Calculations on Li2SrPbN2 in Fmmm with PET-OMat-S (machine-learned potential) (remark: doubtful: the cell and its end members may not have kept one structure) yield an E_mix (ref. LiSrN and LiPbN, both P42/mmc) of -23.75 meV per atom.